DFT-PBE run on Pb4SSe3 (P4/mmm), -4.5% uniaxial strain along [001] (remark: doubtful) finished: energy relative to the unstrained cell = 27.06 meV/atom